Formula & System & Theory & Remark & ¹⁷O C_Q [MHz] \\
\hline
reduced-density amorphous InGaZnO$_4$ (ρ = 4.75 g cm⁻³) & O atom (bonded to 1 In and 2 Zn; to 2 In and 2 Zn without the defect; 3.48 Å from the defect) at an O vacancy (charge 0; the missing O was bonded to 2 In and 1 Zn; nearest metals In at 1.8 Å, Zn at 2.2 Å, In at 2.5 Å, Ga at 3.3 Å and In at 3.6 Å) & HSE06 on r2SCAN geometries & such values missed their lab check; a learned potential made the glass; includes a lasting rearrangement of the glass & 5.23 \\